{"formula": "NiPd₅", "sg": "Cmmm, orthorhombic", "xc": "r2SCAN", "net magnetization [Bohr magnetons per atom]": 0.49}
{"formula": "K2Cu2MnCl6", "sg": "C2/m", "xc": "r²SCAN+U+rVV10", "net magnetization [Bohr magnetons per atom]": 0.00}
{"formula": "Sr₂LaRuO₆", "sg": "P2₁/c, monoclinic", "xc": "r2SCAN", "net magnetization [Bohr magnetons per atom]": 0.00}
{"formula": "Ag2Cl2F", "sg": "Cc", "xc": "r2SCAN", "net magnetization [Bohr magnetons per atom]": 0.13}
{"formula": "MgFeRhIr", "sg": "F-43m, cubic", "xc": "r2SCAN", "net magnetization [Bohr magnetons per atom]": 1.06}
{"formula": "SrHgUBr₆", "sg": "P-31c, trigonal", "xc": "r²SCAN+rVV10", "net magnetization [Bohr magnetons per atom]": 0.22}
{"formula": "ZrTiZnAl", "sg": "P4mm, tetragonal", "xc": "r2SCAN", "net magnetization [Bohr magnetons per atom]": 0.26}
{"formula": "K₂F₃", "sg": "Imma, orthorhombic", "xc": "r2SCAN", "net magnetization [Bohr magnetons per atom]": 0.20}
{"formula": "Ag₃IrF₇", "sg": "Cm, monoclinic", "xc": "r2SCAN", "net magnetization [Bohr magnetons per atom]": 0.09}
{"formula": "Ce₂Ga₂IBr", "sg": "P3m1, trigonal", "xc": "r²SCAN+rVV10", "net magnetization [Bohr magnetons per atom]": 0.17}
{"formula": "YCo₄In", "sg": "F-43m, cubic", "xc": "r2SCAN", "net magnetization [Bohr magnetons per atom]": 1.08}
{"formula": "La₂ScSb₂", "sg": "P4/mbm, tetragonal", "xc": "r²SCAN+rVV10", "net magnetization [Bohr magnetons per atom]": 0.15}
{"formula": "Sc₂ZrTiO", "sg": "P4/mmm, tetragonal", "xc": "r2SCAN", "net magnetization [Bohr magnetons per atom]": 0.00}
{"formula": "TlPuO(AsO₄)", "sg": "C2/c, monoclinic", "xc": "r2SCAN", "net magnetization [Bohr magnetons per atom]": 0.50}
{"formula": "UFe₂Al₁₀", "sg": "Cmcm, orthorhombic", "xc": "r2SCAN", "net magnetization [Bohr magnetons per atom]": 0.00}
{"formula": "Ni₂Mn₃O₈", "sg": "Pmn2₁, orthorhombic", "xc": "r²SCAN+U", "net magnetization [Bohr magnetons per atom]": 0.38}
{"formula": "Sr2CuGe2O7", "sg": "P-421m", "xc": "r2SCAN", "net magnetization [Bohr magnetons per atom]": 0.00}
{"formula": "CaMnF₄", "sg": "C2/c, monoclinic", "xc": "r²SCAN+U", "net magnetization [Bohr magnetons per atom]": 0.83}
{"formula": "SrMnSnBr₆", "sg": "P-31c, trigonal", "xc": "r²SCAN+U+rVV10", "net magnetization [Bohr magnetons per atom]": 0.00}
{"formula": "MnInGaBr₄", "sg": "P2₁/m, monoclinic", "xc": "r²SCAN+U+rVV10", "net magnetization [Bohr magnetons per atom]": 0.00}
{"formula": "NaUSiO₅", "sg": "C2/c, monoclinic", "xc": "r²SCAN+U", "net magnetization [Bohr magnetons per atom]": 0.00}
{"formula": "Sr2In", "sg": "P-62m", "xc": "r2SCAN", "net magnetization [Bohr magnetons per atom]": 0.21}
{"formula": "TiNbCo", "sg": "Cmcm, orthorhombic", "xc": "r2SCAN", "net magnetization [Bohr magnetons per atom]": 0.30}
{"formula": "CrNiRuRh", "sg": "Pmmm, orthorhombic", "xc": "r2SCAN", "net magnetization [Bohr magnetons per atom]": 0.05}